Ca2AuZn (P21/m) by DFT-r2SCAN -> states at the Fermi level 0.67 per eV per atom